DFT results

saddle-point configuration for an inward B hop at the Al-terminated NiAl(100) surface, 1.5 × 10¹⁴ B atoms/cm², between the preferred adsorption site and the preferred site up to 2.15 Å below the surface | rev-vdW-DF2 (remark: the saddle leads to a state with a displaced host atom) | height of B relative to the top atomic plane of the clean surface: -1.48 angstrom | distance between B and the closest Ni atom: 1.89 angstrom | distance between B and the closest Al atom: 2.09 angstrom | Bader effective charge of B: -1.22 e
subsurface interstitial B under the W(100) surface, 1.2 B atoms/nm², most stable site 2.15 to 4.3 Å deep | rev-vdW-DF2 | height of B relative to the top atomic plane of the clean surface: -4.52 angstrom | distance between B and the closest W atom: 1.99 angstrom | Bader effective charge of B: -1.08 e
interstitial B in the subsurface of Ni/Si-terminated NiSi(010), in the b < a < c setting, B surface density 1.7 atoms/nm², most stable site at depth d, 2.15 Å ≤ d ≤ 4.3 Å | rev-vdW-DF2 | height of B relative to the top atomic plane of the clean surface: -3.22 angstrom | distance between B and the closest Ni atom: 2.09 angstrom | distance between B and the closest Si atom: 2.10 angstrom | Bader effective charge of B: -0.89 e